Simulation summary

Within EV93, CO2-III (Cmce) (at 0.5 GPa) is found to have a mean electron mass of 0.74 electron masses.

brannerite-type V$_{2}$ZnO$_{6}$ (C2/m, monoclinic) was studied in DFT-r2SCAN, where its mean electron mass equals 1.69 electron masses.